According to r2SCAN+rVV10, β-Si3N4(0001) precovered with 6.0 F nm⁻² and 6.0 NH nm⁻², with a further 2.7 HF nm⁻² adsorbed (1.50 nm² surface cell) (remark: a rebuilt layer, which a real surface needn't reach; from a provisional projection) has a mean ICOHP of the intact back bonds to Si before the modification (surface N bonded to 1 H of the added atoms) of -8.19 eV and a mean ICOHP of the intact back bonds to Si after the modification (surface N bonded to 1 H of the added atoms) of -8.79 eV. At the r2SCAN+rVV10 level, Si(111), with one H on each top Si atom, after adsorbing 3.5 H per nm² (1.15 nm² cell) (remark: a rebuilt layer, which a real surface needn't reach; from a provisional projection) shows a mean ICOHP of the intact back bonds to Si before the modification (surface Si bonded to 1 H of the added atoms) of -5.54 eV and a mean ICOHP of the intact back bonds to Si after the modification (surface Si bonded to 1 H of the added atoms) of -5.63 eV. According to r2SCAN+rVV10, a rearranged F-bearing amorphous SiO2 surface at an adsorbed HF coverage of 0.7 nm⁻² (1.45 nm² surface cell) (remark: a rebuilt layer, which a real surface needn't reach; from a provisional projection; one patch of a glass that a learned potential made) has a mean ICOHP of the intact back bonds to Si before the modification (surface O bonded to 1 H of the added atoms) of -9.07 eV and a mean ICOHP of the intact back bonds to Si after the modification (surface O bonded to 1 H of the added atoms) of -9.40 eV. According to r2SCAN+rVV10, Si0.5Ge0.5(100)-(2×1) with one H per dimer atom, after adsorption of 0.8 HF per nm² (1.23 nm² surface cell) (remark: a rebuilt layer, which a real surface needn't reach; from a provisional projection; one random arrangement of the alloy) has a mean ICOHP of the intact back bonds to Si before the modification (surface Si bonded to 1 F of the added atoms) of -5.54 eV and a mean ICOHP of the intact back bonds to Si after the modification (surface Si bonded to 1 F of the added atoms) of -5.69 eV. According to r2SCAN+rVV10, initially bare NiSi(010), in the setting Pnma, whose b is the shortest axis, after adsorbing 3.5 I per nm² (1.13 nm² cell) (remark: a rebuilt layer, which a real surface needn't reach; from a provisional projection; the starting surface has a lower form) has a mean ICOHP of the intact back bonds to Si before the modification (surface Ni bonded to 1 I of the added atoms) of -2.15 eV and a mean ICOHP of the intact back bonds to Si after the modification (surface Ni bonded to 1 I of the added atoms) of -2.09 eV.